Calculated properties

Compound  Case  Functional  Remark  Result
bimolecular gas-phase exchange Nb(CH₃O)₅ + AlCl₃ → Nb(CH₃O)₄Cl + Al(CH₃O)Cl₂  -  r²SCAN-D4//ωB97X-D3(BJ)  not checked against measurements  reaction enthalpy at 298 K -20.6 kJ/mol
an extra Ir atom in amorphous AlN  charge -1, Fermi level at mid-gap, mean over cells' lowest sites  DFT-r2SCAN  not checked against measurements; a learned potential made the glass  solution energy (against bulk Ir) 2.32 eV; solution energy (against a free Ir atom) -4.78 eV